Simulation summary

AlLiK2H6 in Fm-3m by BSE on r2SCAN → linear dichroism in Li K-edge XAS 0.000 Mb, E_CBM − E_peak for the first Li K-edge XANES peak (BSE) 0.7 eV
LiHF2 in R-3m by BSE on r2SCAN → linear dichroism in Li K-edge XAS 9.1 Mb, E_CBM − E_peak for the first Li K-edge XANES peak (BSE) 1.2 eV